transition-state theory on r²SCAN+rVV10 predicts that the reaction O-ZrCl3* + H2O → O-ZrCl2(OH)* + HCl (co-reactant's ligand exchange; following O-H* + ZrCl4 → O-ZrCl3* + HCl; the grafted Zr is bonded to one O and one OH of the surface) on hydroxylated α-cristobalite SiO2(101) with 4.9 single silanols per nm² (surface cell area 1.63 nm²) (remark: this method missed its lab check on barriers; the products lie above the transition state) has a log10(k/s⁻¹) from the adsorbed state at 400 °C of 7.0. transition-state theory on rev-vdW-DF2//r²SCAN+rVV10 gives the reaction Ge (second layer) + Si (top layer) → Ge (top layer) + Si (second layer) (direct exchange between the top two layers; the two bonded atoms swap places directly, with no adatom or vacancy to help) on chlorine-terminated Si(001)-2×1 surface, in-plane strain +3.0% (positive = tensile) (surface cell area 2.51 nm²) (remark: not checked against measurements) a log k (base 10, s⁻¹), 400 °C of -10.5, a log k (base 10, s⁻¹), 600 °C of -5.0, a log k (base 10, s⁻¹), 800 °C of -1.5 and a log k (base 10, s⁻¹), 1000 °C of 0.8.